Relaxed structures from a DFT study of the reaction O-H* + O-Ta(NMe2)4* → (O)2Ta(NMe2)3* + HNMe2 (later ligand exchange; following O-H* + Ta(NMe2)5 → O-Ta(NMe2)4* + HNMe2; the grafted Ta is bonded to one O and one OH of the surface) on amorphous Ta2O5 with 4.7 OH per nm²

They can include metastable forms and reference structures, such as a clean host or a free molecule. Learned potentials proposed many of the starting structures, and made any amorphous part.

A slab (C8H35N4O66Ta25), relaxed in r2SCAN+rVV10 with the first 49 atoms held:
138
Lattice="11.1278 0 0 -0.443 11.4116 0 0 0 30" pbc="T T F"
H 3.724 9.519 6
H 2.882 7.387 6.176
O 2.842 9.295 6.318
O 2.924 6.495 6.567
H 0.595 9.244 6.573
H 1.854 0.684 7.546
O 0.745 9.534 7.479
H 6.773 5.905 7.679
O 9.882 7.999 7.74
O 7.698 6.181 7.752
O 4.599 10.291 7.785
O 2.536 0.328 8.125
O 4.84 5.154 8.054
Ta 2.679 9.712 8.248
Ta 3.183 6.081 8.387
O 7.596 0.341 8.471
O 9.711 10.951 8.577
H 5.228 4.593 8.747
O 1.61 5.16 8.701
O 10.525 2.332 8.774
O 10.202 5.142 8.752
Ta 9.133 6.652 8.841
O 3.209 7.957 8.753
Ta 5.841 0.005 9.033
O 1.934 2.64 8.963
Ta 10.502 9.309 9.037
O 4.866 1.625 9.154
Ta 9.224 1.087 9.33
Ta 0.371 3.85 9.551
O 7.918 2.576 9.663
O 1.227 9.525 9.707
Ta 3.028 1.444 9.814
O 8.508 8.423 9.819
O 3.427 10.754 9.916
O -0.254 7.551 10.129
O 3.652 5.793 10.381
O 8.093 5.995 10.474
O 5.946 4.169 10.618
O 5.814 10.594 10.649
Ta 7.89 4.029 10.814
O 9.86 3.814 10.904
O 9.649 0.663 11.041
O 5.704 8.032 10.97
O 10.435 9.963 11.014
O 1.763 1.004 11.234
O 3.557 2.826 11.165
O 1.224 3.877 11.188
Ta 7.494 7.897 11.373
O 2.809 8.551 11.393
Ta 4.327 4.609 11.545
Ta 0.814 8.423 11.546
Ta 4.376 9.515 11.612
Ta -0.213 11.401 12.217
O 1.245 6.758 12.408
O 7.709 9.375 12.498
O 3.743 11.204 12.508
O -0.048 2.024 12.556
O 8.008 3.514 12.586
Ta 1.949 2.713 12.716
O 10.24 8.104 12.727
O 1.008 9.994 12.713
O 9.982 5.435 12.948
O 5.37 5.524 12.875
Ta 10.051 3.595 12.969
O 2.931 4.59 12.955
O 7.719 6.798 12.977
O 4.807 9.028 13.358
O 3.553 2.263 13.688
O 9.708 11.079 13.71
O 1.597 0.868 13.777
O 0.797 3.918 13.842
Ta 1.775 5.84 14.022
Ta 3.435 0.347 14.078
Ta 9.675 6.989 14.062
O 6.651 11.252 14.143
Ta 8.219 10.122 14.216
Ta 6.494 5.972 14.299
O 3.055 7.187 14.261
O 9.4 3.21 14.734
O 0.159 6.617 14.922
O 8.672 8.431 14.949
O 2.869 10.056 15.028
O 8.335 5.673 15.137
O 5.686 7.304 15.194
Ta 4.026 8.554 15.171
O 6.261 4.332 15.281
O 4.794 0.767 15.465
Ta 7.989 3.77 15.848
O 2.38 5.258 15.816
Ta 6.539 0.293 15.911
H 9.872 1.069 15.971
O 7.344 2.012 16.099
O 7.971 10.688 16.14
O 5.36 9.748 16.237
H 1.959 4.526 16.274
H 0.424 0.971 16.503
H -0.272 10.127 16.484
H 0.202 8.43 16.605
C 10.529 1.238 16.816
H 3.049 6.864 16.772
O 3.416 7.768 16.803
H 5.967 9.293 16.901
H 10.545 2.316 17.035
H 7.87 7.27 17.111
C -0.09 9.313 17.184
H 6.168 6.957 17.497
O 8.516 4.205 17.608
H 0.765 9.584 17.815
O 6.836 0.127 17.922
H 10.157 6.926 17.946
C 7.113 7.348 17.89
N 10.118 0.489 17.986
H 8.546 5.098 17.968
N 9.854 9.018 17.994
Ta 8.37 10.334 18.127
N 6.973 8.729 18.33
H 5.691 11.161 18.461
H 7.384 6.696 18.74
C 10.05 7.751 18.667
H 0.931 0.648 18.79
H 4.904 8.551 18.808
C 11.015 0.848 19.074
H 10.948 1.921 19.303
H 9.228 7.525 19.343
H -0.15 7.776 19.255
C 5.867 8.774 19.287
H 8.164 1.405 19.741
H 5.81 9.746 19.782
H 10.795 0.279 19.974
H 6.009 8.027 20.081
N 8.123 10.782 20.058
C 8.187 0.679 20.552
H 8.463 8.833 20.769
H 7.193 0.652 21.023
C 8.297 9.842 21.145
H 8.895 1.029 21.315
H 7.414 9.819 21.799
H 9.159 10.116 21.772

A slab (C8H35N4O66Ta25), relaxed in r2SCAN+rVV10 with the first 49 atoms held:
138
Lattice="11.1278 0 0 -0.443 11.4116 0 0 0 30" pbc="T T F"
H 3.724 9.519 6
H 2.882 7.387 6.176
O 2.842 9.295 6.318
O 2.924 6.495 6.567
H 0.595 9.244 6.573
H 1.854 0.684 7.546
O 0.745 9.534 7.479
H 6.773 5.905 7.679
O 9.882 7.999 7.74
O 7.698 6.181 7.752
O 4.599 10.291 7.785
O 2.536 0.328 8.125
O 4.84 5.154 8.054
Ta 2.679 9.712 8.248
Ta 3.183 6.081 8.387
O 7.596 0.341 8.471
O 9.711 10.951 8.577
H 5.228 4.593 8.747
O 1.61 5.16 8.701
O 10.525 2.332 8.774
O 10.202 5.142 8.752
Ta 9.133 6.652 8.841
O 3.209 7.957 8.753
Ta 5.841 0.005 9.033
O 1.934 2.64 8.963
Ta 10.502 9.309 9.037
O 4.866 1.625 9.154
Ta 9.224 1.087 9.33
Ta 0.371 3.85 9.551
O 7.918 2.576 9.663
O 1.227 9.525 9.707
Ta 3.028 1.444 9.814
O 8.508 8.423 9.819
O 3.427 10.754 9.916
O -0.254 7.551 10.129
O 3.652 5.793 10.381
O 8.093 5.995 10.474
O 5.946 4.169 10.618
O 5.814 10.594 10.649
Ta 7.89 4.029 10.814
O 9.86 3.814 10.904
O 9.649 0.663 11.041
O 5.704 8.032 10.97
O 10.435 9.963 11.014
O 1.763 1.004 11.234
O 3.557 2.826 11.165
O 1.224 3.877 11.188
Ta 7.494 7.897 11.373
O 2.809 8.551 11.393
Ta 4.328 4.61 11.547
Ta 0.815 8.425 11.547
Ta 4.376 9.514 11.612
Ta -0.217 11.405 12.216
O 1.247 6.759 12.408
O -0.049 2.027 12.547
O 7.717 9.375 12.494
O 3.734 11.202 12.502
O 8.009 3.52 12.588
Ta 1.948 2.714 12.716
O 10.248 8.108 12.734
O 1.013 10.001 12.711
O 9.984 5.442 12.945
O 5.372 5.521 12.88
Ta 10.057 3.601 12.962
O 2.931 4.587 12.957
O 7.721 6.799 12.98
O 4.803 9.031 13.358
O 3.546 2.253 13.683
O 9.705 11.082 13.708
O 1.581 0.871 13.779
O 0.796 3.919 13.842
Ta 1.778 5.842 14.022
Ta 3.414 0.334 14.069
Ta 9.678 6.991 14.064
O 6.633 11.226 14.123
Ta 8.219 10.12 14.216
Ta 6.492 5.975 14.307
O 3.059 7.186 14.264
O 9.407 3.2 14.723
O 0.163 6.619 14.921
O 8.673 8.435 14.951
O 2.862 10.05 15.028
O 8.343 5.666 15.142
O 5.689 7.317 15.191
Ta 4.028 8.553 15.176
O 6.252 4.357 15.311
O 4.773 0.765 15.451
Ta 7.999 3.768 15.831
O 2.382 5.257 15.816
Ta 6.519 0.293 15.878
H 9.903 1.087 15.947
O 7.331 2.014 16.009
O 7.967 10.71 16.131
O 5.355 9.758 16.245
H 1.955 4.529 16.275
H 0.44 0.922 16.508
H -0.306 10.177 16.48
H 0.153 8.476 16.601
C 10.557 1.253 16.795
H 3.048 6.864 16.777
O 3.415 7.769 16.805
H 5.966 9.317 16.922
H 10.634 2.338 16.964
H 7.862 7.326 17.109
C -0.12 9.364 17.181
H 6.164 7.007 17.51
O 8.509 4.083 17.625
H 0.749 9.628 17.796
O 6.82 0.189 17.897
C 7.112 7.401 17.893
N 10.087 0.572 17.986
H 10.105 6.984 17.972
N 9.836 9.082 18.012
Ta 8.347 10.386 18.124
H 8.718 3.361 18.228
N 6.96 8.788 18.329
H 5.675 11.221 18.436
H 7.408 6.752 18.728
C 10.031 7.813 18.688
H 0.893 0.642 18.825
H 4.899 8.577 18.821
C 10.987 0.923 19.075
H 10.996 2.01 19.255
H -0.159 7.838 19.259
C 5.859 8.825 19.292
H 9.218 7.597 19.374
H 8.02 1.443 19.737
H 5.782 9.802 19.775
H 10.714 0.415 19.996
H 6.022 8.09 20.093
N 8.086 10.848 20.055
C 8.112 0.729 20.554
H 8.492 8.913 20.767
H 7.138 0.665 21.061
C 8.3 9.917 21.143
H 8.83 1.121 21.287
H 7.423 9.87 21.804
H 9.159 10.218 21.761

A slab (C8H35N4O66Ta25), relaxed in r2SCAN+rVV10 with the first 49 atoms held:
138
Lattice="11.1278 0 0 -0.443 11.4116 0 0 0 30" pbc="T T F"
H 3.724 9.519 6
H 2.882 7.387 6.176
O 2.842 9.295 6.318
O 2.924 6.495 6.567
H 0.595 9.244 6.573
H 1.854 0.684 7.546
O 0.745 9.534 7.479
H 6.773 5.905 7.679
O 9.882 7.999 7.74
O 7.698 6.181 7.752
O 4.599 10.291 7.785
O 2.536 0.328 8.125
O 4.84 5.154 8.054
Ta 2.679 9.712 8.248
Ta 3.183 6.081 8.387
O 7.596 0.341 8.471
O 9.711 10.951 8.577
H 5.228 4.593 8.747
O 1.61 5.16 8.701
O 10.525 2.332 8.774
O 10.202 5.142 8.752
Ta 9.133 6.652 8.841
O 3.209 7.957 8.753
Ta 5.841 0.005 9.033
O 1.934 2.64 8.963
Ta 10.502 9.309 9.037
O 4.866 1.625 9.154
Ta 9.224 1.087 9.33
Ta 0.371 3.85 9.551
O 7.918 2.576 9.663
O 1.227 9.525 9.707
Ta 3.028 1.444 9.814
O 8.508 8.423 9.819
O 3.427 10.754 9.916
O -0.254 7.551 10.129
O 3.652 5.793 10.381
O 8.093 5.995 10.474
O 5.946 4.169 10.618
O 5.814 10.594 10.649
Ta 7.89 4.029 10.814
O 9.86 3.814 10.904
O 9.649 0.663 11.041
O 5.704 8.032 10.97
O 10.435 9.963 11.014
O 1.763 1.004 11.234
O 3.557 2.826 11.165
O 1.224 3.877 11.188
Ta 7.494 7.897 11.373
O 2.809 8.551 11.393
Ta 4.328 4.609 11.545
Ta 0.814 8.425 11.546
Ta 4.376 9.515 11.612
Ta -0.214 11.402 12.218
O 1.244 6.758 12.409
O 7.71 9.375 12.498
O 3.741 11.203 12.508
O -0.048 2.025 12.556
O 8.008 3.514 12.586
Ta 1.95 2.712 12.717
O 10.241 8.104 12.727
O 1.008 9.995 12.713
O 9.982 5.435 12.947
O 5.37 5.524 12.874
Ta 10.051 3.595 12.969
O 2.931 4.588 12.957
O 7.719 6.797 12.976
O 4.808 9.028 13.357
O 3.553 2.261 13.687
O 9.708 11.079 13.71
O 1.595 0.868 13.778
O 0.797 3.918 13.842
Ta 1.775 5.84 14.02
Ta 3.433 0.344 14.078
Ta 9.675 6.989 14.062
O 6.65 11.252 14.143
Ta 8.219 10.122 14.217
Ta 6.494 5.972 14.298
O 3.059 7.183 14.257
O 9.399 3.208 14.733
O 0.159 6.618 14.921
O 8.672 8.431 14.95
O 2.868 10.053 15.026
O 8.335 5.671 15.137
O 5.687 7.304 15.194
Ta 4.026 8.551 15.17
O 6.261 4.33 15.278
O 4.793 0.765 15.464
Ta 7.988 3.767 15.847
O 2.376 5.265 15.82
Ta 6.537 0.291 15.911
H 9.874 1.063 15.971
O 7.343 2.01 16.102
O 7.969 10.686 16.141
O 5.359 9.746 16.238
H 1.936 4.549 16.286
H 0.422 0.974 16.513
H -0.269 10.136 16.498
H 0.199 8.436 16.605
C 10.525 1.238 16.819
H 3.044 6.859 16.763
O 3.413 7.763 16.799
H 5.966 9.291 16.901
H 10.535 2.316 17.035
H 7.865 7.269 17.108
C -0.091 9.315 17.191
H 6.163 6.956 17.496
O 8.516 4.205 17.607
H 0.765 9.578 17.826
O 6.831 0.124 17.922
H 10.151 6.926 17.941
C 7.109 7.347 17.889
N 10.11 0.492 17.99
H 8.56 5.103 17.955
N 9.852 9.018 17.998
Ta 8.366 10.334 18.129
N 6.97 8.727 18.33
H 5.686 11.154 18.458
H 7.38 6.694 18.738
C 10.045 7.749 18.666
H 0.919 0.66 18.801
H 4.901 8.547 18.809
C 11.001 0.858 19.08
H 10.929 1.932 19.304
H 9.222 7.521 19.339
H -0.156 7.77 19.255
C 5.864 8.771 19.288
H 8.142 1.401 19.745
H 5.806 9.742 19.783
H 10.779 0.292 19.982
H 6.009 8.023 20.081
N 8.116 10.78 20.061
C 8.169 0.674 20.555
H 8.476 8.835 20.77
H 7.175 0.639 21.025
C 8.297 9.841 21.147
H 8.873 1.028 21.32
H 7.412 9.808 21.798
H 9.153 10.125 21.776

A slab (C8H35N4O66Ta25), relaxed in r2SCAN+rVV10 with the first 49 atoms held:
138
Lattice="11.1278 0 0 -0.443 11.4116 0 0 0 30" pbc="T T F"
H 3.724 9.519 6
H 2.882 7.387 6.176
O 2.842 9.295 6.318
O 2.924 6.495 6.567
H 0.595 9.244 6.573
H 1.854 0.684 7.546
O 0.745 9.534 7.479
H 6.773 5.905 7.679
O 9.882 7.999 7.74
O 7.698 6.181 7.752
O 4.599 10.292 7.785
O 2.536 0.328 8.125
O 4.84 5.154 8.054
Ta 2.679 9.712 8.248
Ta 3.183 6.081 8.387
O 7.596 0.341 8.471
O 9.711 10.951 8.577
H 5.228 4.592 8.747
O 1.61 5.16 8.701
O 10.525 2.332 8.774
O 10.202 5.142 8.752
Ta 9.133 6.652 8.841
O 3.209 7.957 8.753
Ta 5.841 0.005 9.033
O 1.934 2.64 8.963
Ta 10.502 9.309 9.037
O 4.866 1.625 9.154
Ta 9.224 1.087 9.33
Ta 0.372 3.85 9.551
O 7.918 2.576 9.663
O 1.227 9.526 9.707
Ta 3.028 1.444 9.814
O 8.508 8.423 9.819
O 3.427 10.754 9.916
O -0.254 7.551 10.128
O 3.652 5.792 10.381
O 8.093 5.994 10.474
O 5.946 4.169 10.618
O 5.814 10.594 10.649
Ta 7.89 4.029 10.814
O 9.86 3.814 10.904
O 9.649 0.663 11.041
O 5.704 8.032 10.97
O 10.435 9.963 11.014
O 1.763 1.004 11.234
O 3.557 2.826 11.165
O 1.224 3.877 11.188
Ta 7.494 7.897 11.373
O 2.809 8.551 11.393
Ta 0.81 8.435 11.54
Ta 4.332 4.614 11.553
Ta 4.377 9.513 11.611
Ta -0.216 11.41 12.218
O 1.221 6.76 12.39
O 7.706 9.414 12.46
O 3.75 11.199 12.508
O -0.042 2.035 12.551
O 8.011 3.518 12.591
Ta 1.952 2.715 12.711
O 10.206 8.103 12.708
O 0.994 9.992 12.722
O 2.921 4.589 12.946
O 5.376 5.5 12.901
Ta 10.042 3.594 12.979
O 9.983 5.435 12.976
O 7.693 6.83 12.994
O 4.819 9.009 13.345
O 3.557 2.263 13.681
O 9.689 11.118 13.697
O 1.597 0.871 13.781
O 0.803 3.919 13.852
Ta 1.743 5.839 13.993
Ta 3.44 0.348 14.076
Ta 9.653 7.013 14.071
O 3.073 7.151 14.191
Ta 8.189 10.147 14.156
O 6.675 11.269 14.237
Ta 6.476 5.967 14.349
O 9.429 3.159 14.745
O 0.153 6.663 14.912
O 8.665 8.485 14.967
O 2.863 10.044 15.009
O 8.342 5.685 15.118
Ta 3.984 8.523 15.14
O 5.677 7.297 15.272
O 6.261 4.381 15.378
O 4.767 0.767 15.474
O 2.369 5.3 15.799
Ta 8.04 3.782 15.868
Ta 6.491 0.35 16.042
O 7.314 2.026 16.145
H 1.922 4.576 16.243
O 5.364 9.701 16.174
O 7.962 10.728 16.172
H 1.304 2.637 16.321
H 10.289 1.305 16.451
H 6.054 9.102 16.483
H 2.998 6.83 16.704
O 3.324 7.753 16.754
H 8.334 10.252 16.918
C 1.303 2.586 17.419
H 0.66 6.957 17.391
C 10.359 1.378 17.544
O 8.645 4.127 17.539
H 9.293 7.274 17.519
H 1.837 1.667 17.699
H 1.87 3.426 17.832
H 10.881 0.482 17.909
H 9.344 1.379 17.946
N -0.05 2.583 17.933
O 6.374 0.203 17.969
C 0.606 6.564 18.411
H 5.499 10.866 18.387
H 1.424 5.855 18.547
C 9.351 6.861 18.536
N 10.452 5.921 18.651
H 8.397 6.378 18.754
Ta 10.159 3.994 18.965
H 0.761 7.4 19.107
H 7.029 4.287 19.181
H 9.483 7.696 19.238
H 6.795 2.589 19.612
C 7.242 3.537 19.938
H 1.186 1.99 20.024
N 8.675 3.393 20.159
N 0.483 3.943 20.362
H 2.408 3.121 20.648
C 1.35 2.828 20.698
H 6.75 3.84 20.872
H 0.071 5.877 21.082
H 8.431 1.581 21.212
C 8.903 2.565 21.335
C 0.684 5.012 21.328
H 1.737 5.323 21.357
H 9.965 2.415 21.515
H 1.166 2.481 21.726
H 8.463 3.027 22.23
H 0.417 4.677 22.34

A slab (C8H35N4O66Ta25), relaxed in r2SCAN+rVV10 with the first 49 atoms held:
138
Lattice="11.1278 0 0 -0.443 11.4116 0 0 0 27.5" pbc="T T F"
H 3.724 9.519 6
H 2.882 7.387 6.176
O 2.842 9.295 6.318
O 2.924 6.495 6.567
H 0.595 9.244 6.573
H 1.854 0.684 7.546
O 0.745 9.534 7.479
H 6.773 5.905 7.679
O 9.882 7.999 7.74
O 7.698 6.181 7.752
O 4.599 10.291 7.785
O 2.536 0.328 8.125
O 4.84 5.154 8.054
Ta 2.679 9.712 8.248
Ta 3.183 6.081 8.387
O 7.596 0.341 8.471
O 9.711 10.951 8.577
H 5.228 4.593 8.747
O 1.61 5.16 8.701
O 10.525 2.332 8.774
O 10.202 5.142 8.752
Ta 9.133 6.652 8.841
O 3.209 7.957 8.753
Ta 5.841 0.005 9.033
O 1.934 2.64 8.963
Ta 10.502 9.309 9.037
O 4.866 1.625 9.154
Ta 9.224 1.087 9.33
Ta 0.371 3.85 9.551
O 7.918 2.576 9.663
O 1.227 9.525 9.707
Ta 3.028 1.444 9.814
O 8.508 8.423 9.819
O 3.427 10.754 9.916
O -0.254 7.551 10.129
O 3.652 5.793 10.381
O 8.093 5.995 10.474
O 5.946 4.169 10.618
O 5.814 10.594 10.649
Ta 7.89 4.029 10.814
O 9.86 3.814 10.904
O 9.649 0.663 11.041
O 5.704 8.032 10.97
O 10.435 9.963 11.014
O 1.763 1.004 11.234
O 3.557 2.826 11.165
O 1.224 3.877 11.188
Ta 7.494 7.897 11.373
O 2.809 8.551 11.393
Ta 4.327 4.609 11.545
Ta 0.814 8.424 11.546
Ta 4.376 9.515 11.612
Ta -0.213 11.402 12.217
O 1.244 6.758 12.408
O 7.71 9.376 12.498
O 3.742 11.204 12.508
O -0.048 2.024 12.555
O 8.008 3.515 12.586
Ta 1.95 2.713 12.717
O 10.24 8.105 12.726
O 1.008 9.994 12.713
O 9.982 5.436 12.947
O 5.37 5.524 12.875
Ta 10.051 3.595 12.968
O 2.931 4.589 12.956
O 7.719 6.798 12.976
O 4.807 9.028 13.358
O 3.554 2.263 13.688
O 9.708 11.079 13.71
O 1.597 0.869 13.777
O 0.797 3.918 13.842
Ta 1.776 5.841 14.021
Ta 3.435 0.347 14.078
Ta 9.676 6.99 14.062
O 6.651 11.253 14.143
Ta 8.219 10.122 14.216
Ta 6.494 5.972 14.298
O 3.057 7.185 14.26
O 9.4 3.209 14.733
O 0.159 6.619 14.921
O 8.672 8.432 14.949
O 2.87 10.055 15.028
O 8.336 5.672 15.137
O 5.687 7.304 15.195
Ta 4.027 8.554 15.171
O 6.262 4.331 15.279
O 4.795 0.767 15.465
Ta 7.99 3.77 15.848
O 2.376 5.258 15.817
Ta 6.539 0.293 15.912
H 9.878 1.068 15.97
O 7.344 2.012 16.1
O 7.972 10.69 16.14
O 5.362 9.747 16.237
H 1.947 4.533 16.277
H 0.427 0.979 16.51
H -0.275 10.135 16.477
H 0.208 8.44 16.6
C 10.53 1.243 16.817
H 3.047 6.863 16.77
O 3.415 7.767 16.802
H 5.97 9.292 16.898
H 10.539 2.321 17.033
H 7.881 7.272 17.111
C -0.088 9.322 17.178
H 6.179 6.955 17.496
O 8.52 4.205 17.607
H 0.767 9.599 17.808
O 6.835 0.126 17.922
H 10.168 6.932 17.942
C 7.123 7.348 17.89
N 10.116 0.495 17.988
H 8.553 5.1 17.963
N 9.859 9.023 17.991
Ta 8.372 10.337 18.126
N 6.981 8.728 18.33
H 5.69 11.157 18.458
H 7.396 6.697 18.74
C 10.06 7.757 18.664
H 0.927 0.665 18.796
H 4.912 8.545 18.807
C 11.009 0.86 19.077
H -0.139 7.785 19.249
H 10.935 1.933 19.305
H 9.241 7.529 19.341
C 5.874 8.77 19.286
H 8.157 1.405 19.742
H 5.813 9.742 19.781
H 10.79 0.29 19.977
H 6.018 8.023 20.08
N 8.124 10.783 20.058
C 8.181 0.678 20.552
H 8.474 8.836 20.767
H 7.186 0.646 21.021
C 8.301 9.844 21.144
H 8.886 1.03 21.318
H 7.417 9.815 21.796
H 9.16 10.123 21.772

A slab (C6H28N3O66Ta25), relaxed in r2SCAN+rVV10 with the first 49 atoms held:
128
Lattice="11.1278 0 0 -0.443 11.4116 0 0 0 27.5" pbc="T T F"
H 3.724 9.519 6
H 2.882 7.387 6.176
O 2.842 9.295 6.318
O 2.924 6.495 6.567
H 0.595 9.244 6.573
H 1.854 0.684 7.546
O 0.745 9.534 7.479
H 6.773 5.905 7.679
O 9.882 7.999 7.74
O 7.698 6.181 7.752
O 4.599 10.291 7.785
O 2.536 0.328 8.125
O 4.84 5.154 8.054
Ta 2.679 9.712 8.248
Ta 3.183 6.081 8.387
O 7.596 0.341 8.471
O 9.711 10.951 8.577
H 5.228 4.593 8.747
O 1.61 5.16 8.701
O 10.525 2.332 8.774
O 10.202 5.142 8.752
Ta 9.133 6.652 8.841
O 3.209 7.957 8.753
Ta 5.841 0.005 9.033
O 1.934 2.64 8.963
Ta 10.502 9.309 9.037
O 4.866 1.625 9.154
Ta 9.224 1.087 9.33
Ta 0.371 3.85 9.551
O 7.918 2.576 9.663
O 1.227 9.525 9.707
Ta 3.028 1.444 9.814
O 8.508 8.423 9.819
O 3.427 10.754 9.916
O -0.254 7.551 10.129
O 3.652 5.793 10.381
O 8.093 5.995 10.474
O 5.946 4.169 10.618
O 5.814 10.594 10.649
Ta 7.89 4.029 10.814
O 9.86 3.814 10.904
O 9.649 0.663 11.041
O 5.704 8.032 10.97
O 10.435 9.963 11.014
O 1.763 1.004 11.234
O 3.557 2.826 11.165
O 1.224 3.877 11.188
Ta 7.494 7.897 11.373
O 2.809 8.551 11.393
Ta 0.812 8.427 11.544
Ta 4.327 4.615 11.552
Ta 4.378 9.512 11.614
Ta -0.208 11.4 12.216
O 1.223 6.758 12.405
O 7.704 9.393 12.474
O 3.772 11.194 12.53
O -0.033 2.025 12.559
O 8.014 3.51 12.587
Ta 1.962 2.71 12.716
O 10.211 8.098 12.711
O 0.989 9.98 12.727
O 5.363 5.537 12.878
Ta 10.051 3.588 12.965
O 2.92 4.592 12.951
O 9.977 5.427 12.986
O 7.703 6.807 12.989
O 4.815 8.982 13.349
O 3.578 2.276 13.681
O 9.685 11.112 13.679
O 1.629 0.867 13.782
O 0.797 3.912 13.846
Ta 1.735 5.83 14.016
Ta 3.477 0.368 14.1
Ta 9.648 7.013 14.067
O 3.051 7.143 14.237
Ta 8.191 10.157 14.186
O 6.629 11.251 14.18
Ta 6.48 5.966 14.319
O 9.409 3.166 14.738
O 0.14 6.664 14.925
O 8.63 8.46 14.944
O 2.864 10.043 14.992
Ta 3.993 8.528 15.14
O 8.331 5.675 15.156
O 6.268 4.309 15.252
O 5.652 7.243 15.277
O 4.786 0.76 15.525
Ta 8.005 3.755 15.833
O 2.336 5.259 15.818
Ta 6.544 0.293 16.003
H 10.563 10.795 16
O 7.323 2.035 16.148
O 5.366 9.696 16.149
O 8.055 10.778 16.121
H 0.123 9.161 16.166
H 1.927 4.508 16.256
C -0.196 10.058 16.711
H 3 6.876 16.762
O 3.35 7.788 16.787
H 5.878 9.182 16.806
H 0.704 10.466 17.191
H 8.36 7.348 17.374
O 8.558 4.173 17.599
H 6.745 6.691 17.664
N 9.924 9.745 17.704
H 8.901 5.035 17.847
O 6.418 11.381 17.875
C 7.549 7.294 18.101
Ta 8.056 10.314 18.079
H 10.768 7.895 18.258
N 7.052 8.628 18.406
C 10.455 8.841 18.719
H 5.089 7.968 18.798
H 7.895 6.785 19.013
H 0.203 9.273 19.219
C 5.871 8.576 19.269
H 11.055 0.084 19.417
H 5.466 9.576 19.418
H 9.708 8.619 19.487
N 8.545 11.291 19.738
C 10.282 0.433 20.098
H 10.258 1.529 20.056
H 6.115 8.138 20.245
H 6.535 11.381 20.389
H 7.864 1.489 20.523
C 7.951 0.4 20.621
H 10.555 0.149 21.123
H 8.194 0.168 21.665

A slab (C6H28N3O66Ta25), relaxed in r2SCAN+rVV10 with the first 49 atoms held:
128
Lattice="11.1278 0 0 -0.443 11.4116 0 0 0 27.5" pbc="T T F"
H 3.724 9.519 6
H 2.882 7.387 6.176
O 2.842 9.295 6.318
O 2.924 6.495 6.567
H 0.595 9.244 6.573
H 1.854 0.684 7.546
O 0.745 9.534 7.479
H 6.773 5.905 7.679
O 9.882 7.999 7.74
O 7.698 6.181 7.752
O 4.599 10.291 7.785
O 2.536 0.328 8.125
O 4.84 5.154 8.054
Ta 2.679 9.712 8.248
Ta 3.183 6.081 8.387
O 7.596 0.341 8.471
O 9.711 10.951 8.577
H 5.228 4.593 8.747
O 1.61 5.16 8.701
O 10.525 2.332 8.774
O 10.202 5.142 8.752
Ta 9.133 6.652 8.841
O 3.209 7.957 8.753
Ta 5.841 0.005 9.033
O 1.934 2.64 8.963
Ta 10.502 9.309 9.037
O 4.866 1.625 9.154
Ta 9.224 1.087 9.33
Ta 0.371 3.85 9.551
O 7.918 2.576 9.663
O 1.227 9.525 9.707
Ta 3.028 1.444 9.814
O 8.508 8.423 9.819
O 3.427 10.754 9.916
O -0.254 7.551 10.129
O 3.652 5.793 10.381
O 8.093 5.995 10.474
O 5.946 4.169 10.618
O 5.814 10.594 10.649
Ta 7.89 4.029 10.814
O 9.86 3.814 10.904
O 9.649 0.663 11.041
O 5.704 8.032 10.97
O 10.435 9.963 11.014
O 1.763 1.004 11.234
O 3.557 2.826 11.165
O 1.224 3.877 11.188
Ta 7.494 7.897 11.373
O 2.809 8.551 11.393
Ta 4.326 4.61 11.551
Ta 0.808 8.417 11.551
Ta 4.374 9.512 11.619
Ta -0.19 11.405 12.195
O 1.225 6.767 12.411
O 7.707 9.415 12.459
O 3.762 11.208 12.515
O -0.048 2.025 12.55
O 8.004 3.512 12.584
Ta 1.938 2.74 12.728
O 10.196 8.098 12.718
O 1.001 9.985 12.721
O 5.372 5.514 12.883
Ta 10.046 3.584 12.975
O 2.914 4.623 12.957
O 9.957 5.428 12.975
O 7.688 6.824 12.994
O 4.817 9.004 13.36
O 3.554 2.302 13.68
O 9.736 11.092 13.693
O 1.613 0.879 13.779
O 0.776 3.922 13.845
Ta 1.81 5.899 14.047
Ta 3.457 0.384 14.076
Ta 9.654 6.986 14.072
Ta 8.239 10.144 14.146
O 6.714 11.338 14.148
Ta 6.496 5.939 14.323
O 3.041 7.229 14.319
O 9.365 3.114 14.727
O 0.15 6.671 14.923
O 8.654 8.473 14.947
O 2.89 10.103 15.025
O 6.272 4.243 15.223
O 8.326 5.66 15.157
Ta 4.114 8.638 15.229
O 5.67 7.229 15.266
O 4.813 0.85 15.46
Ta 7.966 3.663 15.849
O 2.336 5.227 15.831
H 0.176 9.535 15.792
Ta 6.502 0.213 15.906
O 5.391 9.824 16.087
O 8.11 10.789 16.102
H 1.942 4.435 16.203
O 7.346 1.969 16.33
H -0.387 11.118 16.356
C -0.005 10.148 16.683
H 3.04 6.983 16.817
O 3.424 7.875 16.852
H 7.316 8.032 17.015
H -0.173 7.568 17.175
H 0.965 10.297 17.171
O 8.562 4.255 17.565
H 8.948 5.136 17.598
N 10.19 9.485 17.596
C 10.726 8.207 18.036
Ta 8.463 10.334 17.954
O 6.438 11.305 17.959
C 7.08 7.838 18.067
H 5.988 7.818 18.156
H 7.468 6.843 18.32
H 5.8 10.673 18.307
H 0.539 8.353 18.581
H 10.014 7.707 18.693
N 7.679 8.851 18.933
H 7.865 1.575 19.064
H 9.416 2.419 19.144
N 9.557 0.311 19.187
H 0.344 1.196 19.342
C 8.854 1.555 19.511
H -0.13 10.843 19.554
C 10.902 0.354 19.754
C 7.484 8.608 20.345
H 8.758 1.649 20.599
H 7.936 7.652 20.638
H 6.415 8.554 20.588
H 10.842 0.498 20.84
H 7.938 9.405 20.933
